Ti4CuZn, (110) film, about 10 Å thick, with Ag for the outermost Cu
functional: PBEsol
remark: doubtful: the cells may be in different spin or electronic states, so their differences needn't come from the stated change
work function φ: 4.12 eV

Ti₂NbIn [Cmcm], (001)-oriented surface, 4.7 Å film
functional: HSE12s
remark: doubtful: the cells may differ in a second way, such as a distortion that only some of them made, so their differences needn't come from the stated change
work function φ: 4.41 eV